r2SCAN+rVV10 gives AlEt3 adsorbed on fluorinated bixbyite Y2O3(111), with 3.1 bridging F per nm² (non-dissociative adsorption, θ = 0.52 nm⁻²) a shortest bond from adsorbate C to surface Y of 2.79 Å, a shortest bond from adsorbate Al to surface O of 1.81 Å and a largest change in Al-C bond length on adsorption of 0.099 Å.